First-principles data

amorphous Ga-Zn mixed oxide with a molar Ga-to-Zn ratio of 1:2, O atom (neighbours Ga at 1.87 Å (which has 4 O), Ga at 1.95 Å (4 O), Zn at 2.07 Å (4 O), Zn at 2.16 Å (4 O); 2.89 Å from the defect) at an O vacancy (charge +2; the missing O was bonded to 3 Zn; nearest metals Zn at 2.1 Å, Zn at 2.7 Å, Zn at 2.7 Å, Ga at 3.2 Å and Zn at 3.3 Å), smeared by 1 eV, energy axis anchored to the peak position measured for ZnO / r2SCAN with half a core hole (remark: not checked against measurements; a learned potential made the glass; includes a lasting rearrangement of the glass) / O K-edge XAS peak cross-section (1st of 4 peaks) 1.32 Mb / O K-edge absorption cross section at the 2nd of 4 peaks 1.20 Mb / O K-edge absorption cross section at the 3rd of 4 peaks 0.78 Mb / O K-edge XAS peak cross-section (peak 4 of 4) 0.52 Mb
low-density non-crystalline InGaZnO₄ (mass density 5.24 g/cm³), O atom (neighbours Ga at 1.85 Å (which has 4 O), In at 2.02 Å (5 O), In at 2.08 Å (5 O)), defect-free, melt-quenched sample 6, broadened by 1 eV, energy scale aligned to the experimental peak of ZnO / r2SCAN with a full core hole (remark: not checked against measurements; a learned potential made the glass) / O K-edge XAS peak cross-section (1st of 3 peaks) 0.74 Mb / O K-edge absorption cross section at the 2nd of 3 peaks 0.80 Mb / O K-edge absorption cross section at the 3rd of 3 peaks 1.01 Mb
amorphous Ga-Zn mixed oxide with a molar Ga-to-Zn ratio of 5:1, mean spectrum of 8 random O atoms, defect-free, melt-quenched sample 7, broadened by 1 eV, energy scale aligned to the experimental peak of ZnO / r2SCAN with a full core hole (remark: not checked against measurements; a learned potential made the glass) / O K-edge XAS peak cross-section (1st of 2 peaks) 0.91 Mb / O K-edge absorption cross section at the 2nd of 2 peaks 0.93 Mb
amorphous In-Ga-Zn oxide (In:Ga:Zn = 1:4:1), O atom (neighbours Ga at 1.87 Å (which has 4 O), Zn at 1.92 Å (4 O), In at 2.21 Å (6 O)), defect-free, quenched sample 1, 1 eV broadening, energy scale calibrated to ZnO's measured peak / r2SCAN with a full core hole (remark: not checked against measurements; a learned potential made the glass) / O K-edge XAS peak cross-section (1st of 3 peaks) 1.13 Mb / O K-edge absorption cross section at the 2nd of 3 peaks 0.83 Mb / O K-edge absorption cross section at the 3rd of 3 peaks 0.41 Mb
amorphous In-Ga-Zn-O (In:Ga:Zn = 2:1:3), O atom (neighbours Zn at 2.00 Å (which has 4 O), In at 2.09 Å (5 O), In at 2.10 Å (5 O), Zn at 2.14 Å (5 O)), defect-free, melt-quenched sample 7, broadened by 1 eV, energy scale aligned to the experimental peak of ZnO / LAK with a full core hole on r2SCAN geometries (remark: not checked against measurements; a learned potential made the glass) / O K-edge XAS peak cross-section (1st of 3 peaks) 0.83 Mb / O K-edge absorption cross section at the 2nd of 3 peaks 0.82 Mb / O K-edge absorption cross section at the 3rd of 3 peaks 0.52 Mb
amorphous In-Ga-Zn-O (In:Ga:Zn = 1:3:2), O atom (of a hydroxyl; neighbours Ga at 1.87 Å (which has 4 O), In at 2.20 Å (5 O); H at 0.975 Å; 0.97 Å from the defect) at interstitial H (charge +1; as a hydroxyl; nearest metals Ga at 2.4 Å, In at 2.6 Å, Ga at 2.7 Å, Zn at 2.9 Å and Ga at 3.2 Å), smeared by 1 eV, energy axis anchored to the peak position measured for ZnO / r2SCAN with half a core hole (remark: not checked against measurements; a learned potential made the glass) / O K-edge XAS peak cross-section (1st of 3 peaks) 1.37 Mb / O K-edge absorption cross section at the 2nd of 3 peaks 1.13 Mb / O K-edge absorption cross section at the 3rd of 3 peaks 0.55 Mb
amorphous Ga-Zn mixed oxide with a molar Ga-to-Zn ratio of 2:1, O atom (neighbours Ga at 1.86 Å (which has 4 O), Ga at 1.87 Å (4 O), Ga at 1.91 Å (4 O)), defect-free, melt-quenched sample 7, broadened by 1 eV, energy scale aligned to the experimental peak of ZnO / r2SCAN with half a core hole (remark: not checked against measurements; a learned potential made the glass) / O K-edge XAS peak cross-section (1st of 2 peaks) 1.29 Mb / O K-edge absorption cross section at the 2nd of 2 peaks 0.67 Mb
amorphous In-Ga mixed oxide with a molar In-to-Ga ratio of 2:1, O atom (neighbours Ga at 1.82 Å (which has 4 O), In at 2.17 Å (6 O), Ga at 2.23 Å (6 O), In at 2.28 Å (6 O)), defect-free melt-quenched model 5, after rearrangement to a lower-energy configuration, 1 eV broadening, energies calibrated against the measured peak of ZnO / LAK with a full core hole on r2SCAN geometries (remark: not checked against measurements; a learned potential made the glass) / O K-edge XAS peak cross-section (1st of 3 peaks) 1.25 Mb / O K-edge absorption cross section at the 2nd of 3 peaks 0.73 Mb / O K-edge absorption cross section at the 3rd of 3 peaks 0.77 Mb
amorphous In-Ga-Zn oxide (In:Ga:Zn = 2:3:1), O atom (neighbours Ga at 1.86 Å (which has 4 O), Zn at 1.88 Å (4 O), In at 2.10 Å (6 O)), defect-free, quenched sample 8, 1 eV broadening, energy scale calibrated to ZnO's measured peak / LAK with a full core hole on r2SCAN geometries (remark: not checked against measurements; a learned potential made the glass) / O K-edge XAS peak cross-section (1st of 2 peaks) 1.08 Mb / O K-edge absorption cross section at the 2nd of 2 peaks 0.68 Mb
amorphous In-Ga oxide (In:Ga = 1:5), mean spectrum of 8 random O atoms, defect-free, quenched sample 4, 1 eV broadening, energy scale calibrated to ZnO's measured peak / r2SCAN with half a core hole (remark: not checked against measurements; a learned potential made the glass) / O K-edge XAS peak cross-section (1st of 2 peaks) 1.01 Mb / O K-edge absorption cross section at the 2nd of 2 peaks 0.96 Mb
amorphous In-Ga-Zn-O (In:Ga:Zn = 3:2:1), O atom (neighbours Ga at 1.92 Å (which has 5 O), In at 2.09 Å (5 O), In at 2.16 Å (6 O), In at 2.47 Å (5 O); 3.69 Å from the defect) at an O vacancy (charge +2; the missing O was bonded to 2 In and 2 Ga; nearest metals In at 2.2 Å, Ga at 2.2 Å, Ga at 2.3 Å, In at 2.4 Å and In at 3.0 Å), smeared by 1 eV, energy axis anchored to the peak position measured for ZnO / LAK with a full core hole on r2SCAN geometries (remark: not checked against measurements; a learned potential made the glass; includes a lasting rearrangement of the glass) / O K-edge XAS peak cross-section (1st of 4 peaks) 0.61 Mb / O K-edge absorption cross section at the 2nd of 4 peaks 0.96 Mb / O K-edge absorption cross section at the 3rd of 4 peaks 1.00 Mb / O K-edge XAS peak cross-section (peak 4 of 4) 0.39 Mb
amorphous In-Ga-Zn-O (In:Ga:Zn = 2:1:1), O atom (neighbours Ga at 1.90 Å (which has 5 O), In at 2.05 Å (6 O), In at 2.07 Å (6 O)), defect-free, melt-quenched sample 8, broadened by 1 eV, energy scale aligned to the experimental peak of ZnO / r2SCAN with half a core hole (remark: not checked against measurements; a learned potential made the glass) / O K-edge XAS peak cross-section (1st of 2 peaks) 0.84 Mb / O K-edge absorption cross section at the 2nd of 2 peaks 1.20 Mb
amorphous In-Zn mixed oxide with a molar In-to-Zn ratio of 2:1, O atom (neighbours In at 2.11 Å (which has 5 O), In at 2.14 Å (5 O), In at 2.16 Å (6 O), Zn at 2.39 Å (5 O)), defect-free, melt-quenched sample 7, broadened by 1 eV, energy scale aligned to the experimental peak of ZnO / LAK with a full core hole on r2SCAN geometries (remark: not checked against measurements; a learned potential made the glass) / O K-edge XAS peak cross-section (1st of 3 peaks) 0.88 Mb / O K-edge absorption cross section at the 2nd of 3 peaks 0.84 Mb / O K-edge absorption cross section at the 3rd of 3 peaks 0.72 Mb
amorphous In-Ga-Zn-O (In:Ga:Zn = 2:1:2), O atom (neighbours Ga at 1.89 Å (which has 4 O), In at 2.20 Å (5 O), In at 2.23 Å (6 O), In at 2.35 Å (5 O)), defect-free, melt-quenched sample 5, broadened by 1 eV, energy scale aligned to the experimental peak of ZnO / LAK with a full core hole on r2SCAN geometries (remark: not checked against measurements; a learned potential made the glass) / O K-edge XAS peak cross-section (1st of 3 peaks) 1.03 Mb / O K-edge absorption cross section at the 2nd of 3 peaks 0.56 Mb / O K-edge absorption cross section at the 3rd of 3 peaks 0.51 Mb
amorphous In-Ga-Zn-O (In:Ga:Zn = 3:1:1), O atom (neighbours In at 2.09 Å (which has 5 O), In at 2.14 Å (6 O), In at 2.18 Å (6 O), In at 2.31 Å (6 O)), defect-free, melt-quenched sample 7, broadened by 1 eV, energy scale aligned to the experimental peak of ZnO / LAK with a full core hole on r2SCAN geometries (remark: not checked against measurements; a learned potential made the glass) / O K-edge XAS peak cross-section (1st of 2 peaks) 1.09 Mb / O K-edge absorption cross section at the 2nd of 2 peaks 0.77 Mb
amorphous Ga-Zn mixed oxide with a molar Ga-to-Zn ratio of 1:1, O atom (neighbours Ga at 1.85 Å (which has 4 O), Ga at 1.88 Å (4 O), Zn at 1.94 Å (4 O)), defect-free, melt-quenched sample 1, broadened by 1 eV, energy scale aligned to the experimental peak of ZnO / r2SCAN with half a core hole (remark: not checked against measurements; a learned potential made the glass) / maximum cross section σ_max of the sole O K-edge absorption peak 1.36 Mb